First-principles data

At the v2-sregTM level, a (100)-oriented surface of NiAg2Al4 (I4mm) (7.1 Å slab) (remark: doubtful: the cells may differ in a second way, such as a distortion that only some of them made, so their differences needn't come from the stated change) shows an E_vac − EF of 4.29 eV.

At the rVV10 level, Sn substituting for Sb in BiSbAs2 (R3m) (1 in 7) shows a density of states within about 0.4 eV of the Fermi energy of 0.198 states/eV per atom.

At the r²SCAN+rVV10 level, Cd25Fe2S27 (R3m) (far pair) (remark: doubtful: the moment doesn't fit the electron count, so bands are partly filled on this k-mesh) shows a total spin magnetic moment of the cell of 8.625 Bohr magnetons and a largest local spin magnetic moment μ_spin of 3.661 Bohr magnetons.

At the HSE12s level, a (100)-oriented surface of WTaAs3 (C2/m) (22.1 Å slab) shows an E_vac − EF of 4.99 eV.